First-principles data

HSE06 predicts that N vacancy close to the Si(001)/Si3N4 interface (0.5 Å into the Si from interface 2, total charge +1, reaction: among the atoms of the N vacancy + H2, a step that breaks Si-Si and H-H and forms Si-H, Si-H and Si-H) (remark: one path at one site in one model; a more direct path may be much lower; not checked against measurements) has an activation energy of the forward reaction of 0.39 eV and a reverse barrier of 1.46 eV.
HISS predicts that an O vacancy near the interface of amorphous HfO2 on amorphous SiO2 (model 2) (1.8 Å into the amorphous HfO2 from interface 1, total charge 0, reaction: among the atoms of the O vacancy + H2, a step that breaks Hf-O, Hf-O, Hf-H, Hf-H, Hf-O and Hf-O and forms Hf-H, Hf-H, Hf-O and Hf-H) (remark: one path at one site in one model; a more direct path may be much lower; not checked against measurements) has an activation energy of the forward reaction of 0.58 eV and a reverse barrier of 1.38 eV.
HISS gives a Ge dangling bond (backed by two Si and one Ge) near the interface of SiO2 on relaxed Si0.5Ge0.5(001) (0.5 Å into the Si0.5Ge0.5 from interface 2, total charge 0, reaction: Ge-H → H in one of that atom's back bonds) (remark: one path at one site in one model; the same calculation in HSE06 missed its lab check) an activation energy of the forward reaction of 1.66 eV.
HSE06 predicts that an N dangling bond (backed by three Ga) near the interface of Al2O3 on GaN(0001) (1.0 Å into the GaN from interface 2, the N face, (000-1), of GaN against Al2O3, total charge 0, reaction: N-H + H′2 → N-H′ + HH′) (remark: one path at one site in one model; not checked against measurements) has an activation energy of the forward reaction of 3.20 eV, a reverse barrier of 3.20 eV and an E_FS − E_IS of 0.00 eV.
r²SCAN gives an As dangling bond (backed by two Ga and one Al) near the interface of Al2O3 on As-terminated GaAs(001) (1.0 Å into the GaAs from interface 2, the lower As-terminated (001) face of GaAs against Al2O3, total charge 0, reaction: As• + NH3 → As-NH2 + H) (remark: one path at one site in one model; the released atom ends up bonded, not free; not checked against measurements) an activation energy of the forward reaction of 1.35 eV, a reverse barrier of 1.46 eV and an E_FS − E_IS of -0.11 eV.
HISS gives a Si dangling bond (backed by one Ge, one O and one Si) near the interface of HfO2/SiO2 on Si0.75Ge0.25(001) strained to Si (0.6 Å into the Si0.75Ge0.25 from interface 1, the upper (001) face of Si0.75Ge0.25 against SiO2, total charge 0, reaction: Si• + H2O → Si-OH + H) (remark: one path at one site in one model; the released atom ends up bonded, not free; an end point may not be fully relaxed; the path dips below its start; not checked against measurements) an activation energy of the forward reaction of 0.58 eV.
r²SCAN gives oxygen vacancy (V_O) in the vicinity of the Al2O3/Al0.25Ga0.75N(0001) interface (4.8 Å into the amorphous Al2O3 from interface 1, the Ga face, (0001), of Al0.25Ga0.75N against Al2O3, total charge +2, reaction: H in the O vacancy + H on a nearby anion → the vacancy + H2) (remark: one path at one site in one model; not checked against measurements) an activation energy of the forward reaction of 1.04 eV, a reverse barrier of 0.25 eV and an E_FS − E_IS of 0.79 eV.
HSE06 gives an N-Si2Ga dangling bond near the polar Al0.25Ga0.75N/Si3N4 interfaces (1.5 Å into the amorphous Si3N4 from interface 1, the metal face, (0001), of Al0.25Ga0.75N against Si3N4, total charge 0, reaction: N-H → bare N + H on a nearby anion) (remark: one path at one site in one model; not checked against measurements) an activation energy of the forward reaction of 0.39 eV, a reverse barrier of 0.27 eV and an E_FS − E_IS of 0.11 eV.
RPBE predicts that a non-defective Al–O bond near the interface of amorphous Al2O3 on the β-Ga2O3(-201) surface (1.1 Å into the amorphous Al2O3 from interface 2, total charge 0, reaction: Al-O + H2 → Al-H + H-O) (remark: one path at one site in one model; not checked against measurements) has an activation energy of the forward reaction of 1.20 eV, a reverse barrier of 0.03 eV and an E_FS − E_IS of 1.17 eV.
HSE06 predicts that a near-interface Si dangling bond with one Si–Si and two Si–O back bonds in a stack of SiO2 on Si0.75Ge0.25(110) coherently strained to Si (1.4 Å into the amorphous SiO2 from interface 1, total charge 0, reaction: Si• + H2S → Si-SH + H) (remark: one path at one site in one model; the bonds that change differ from those named; the released atom ends up bonded, not free; an end point may not be fully relaxed; more than one step, with one saddle converged; the path dips below its start; not checked against measurements) has an activation energy of the forward reaction of 0.23 eV.
r2SCAN+rVV10 gives a Si3≡C• dangling bond near the SiO2/4H-SiC polar-face interfaces, model 3 (0.8 Å into the 4H-SiC from interface 2, the C face, (000-1), of 4H-SiC against SiO2, total charge 0, reaction: C• + H2 → C-H + H) (remark: one path at one site in one model; the same calculation in HSE06 missed its lab check) an activation energy of the forward reaction of 0.20 eV, a reverse barrier of 0.19 eV and an E_FS − E_IS of 0.01 eV.
r2SCAN+rVV10 gives an O dangling bond (backed by one Al and one H) near the interface of amorphous Al2O3 on monolayer WSe2 (0.9 Å into the amorphous Al2O3 from interface 2, total charge 0, reaction: O-H → bare O + H on a nearby anion) (remark: one path at one site in one model; not checked against measurements) an activation energy of the forward reaction of 0.94 eV, a reverse barrier of 0.10 eV and an E_FS − E_IS of 0.84 eV.
HISS predicts that a Si dangling bond (backed by one Ge, one O and one Si) near the interface of HfO2/SiO2 on Si0.5Ge0.5(001) strained to Si (0.4 Å into the Si0.5Ge0.5 from interface 4, the lower (001) face of Si0.5Ge0.5 against SiO2, total charge 0, reaction: Si-H + H′2 → Si-H′ + HH′) (remark: one path at one site in one model; the same calculation in HSE06 missed its lab check) has an activation energy of the forward reaction of 2.48 eV.
RPBE gives a near-interface Ge dangling-bond defect backed by one Ge and two Si at SiO2 on relaxed Si0.25Ge0.75(001) (0.9 Å into the Si0.25Ge0.75 from interface 1, total charge 0, reaction: Ge-H → H in one of that atom's back bonds) (remark: one path at one site in one model; the same calculation in HSE06 missed its lab check) an activation energy of the forward reaction of 1.44 eV.
HISS gives V_O defect in the interface region of a-La2O3 on a-SiO2 (5.9 Å into the amorphous SiO2 from interface 1, total charge +1, reaction: Si-H-Si → Si-Si + H on a nearby anion) (remark: one path at one site in one model; not checked against measurements) an activation energy of the forward reaction of 2.57 eV.
r2SCAN+rVV10 predicts that an O dangling bond (backed by three Hf) near the interface of amorphous HfO2 on monolayer WS2 (1.8 Å into the amorphous HfO2 from interface 1, total charge 0, reaction: O-H → bare O + H on a nearby anion) (remark: one path at one site in one model; not checked against measurements) has an activation energy of the forward reaction of 0.69 eV, a reverse barrier of 1.12 eV and an E_FS − E_IS of -0.44 eV.